Q: What does HISS give for amorphous indium zinc oxide (In:Zn = 2:1 in atomic ratio) with interstitial oxygen (remark: a learned potential made the glass; not checked against measurements; it may sooner change its charge at most sites; a lower hop is often missed)?
A: The standard deviation over sites of the lowest single-hop barrier (charge -2, the spare oxide ion moves on) is 0.40 eV and the standard deviation over sites of the lowest single-hop barrier (charge 0, the O-O bond passes to another pair of O) is 0.36 eV.

Task: estimate the DD-PBE0 result for an O vacancy holding one H in amorphous Sn-Zn oxide (Sn:Zn = 2:1) (remark: a learned potential made the glass; not checked against measurements; in r2SCAN it would probably ionise first at some sites).
Answer: standard deviation among sites of the lowest single-hop barrier for hydrogen hopping from a metal to a hydroxyl, charge state +1 0.59 eV

Q: What does DD-PBE0 give for the O-site F dopant in amorphous InGaZnO (In/Ga/Zn = 2/1/3) (remark: a learned potential made the glass; not checked against measurements; a lower hop is often missed; one hop doesn't show how mobile it is)?
A: The σ(E<sub>a</sub>) over sites, lowest single hop of F, q = +1 is 0.79 eV.

Task: estimate the r²SCAN result for amorphous gallium zinc oxide (Ga:Zn = 1:2 in atomic ratio) with interstitial hydrogen (remark: a learned potential made the glass; not checked against measurements; in r2SCAN it would probably ionise first at some sites).
Answer: site-to-site standard deviation of the lowest H hopping barrier, metal-to-metal hops, q = -1 0.30 eV

Q: What does DD-PBE0 give for interstitial O in amorphous In-Ga-Zn oxide (In:Ga:Zn = 1:3:6) (remark: a learned potential made the glass; not checked against measurements; it may sooner change its charge at most sites; a lower hop is often missed)?
A: The standard deviation over sites of the lowest single-hop barrier (charge 0, the O-O bond passes to another pair of O) is 0.33 eV.

Q: What does HISS give for a substitutional chlorine impurity (Cl_O) in an amorphous oxide of In and Zn in the atomic ratio 1:2 (remark: a learned potential made the glass; not checked against measurements; a lower hop is often missed; one hop doesn't show how mobile it is)?
A: The σ(E<sub>a</sub>) over sites, lowest single hop of Cl, q = +1 is 0.91 eV.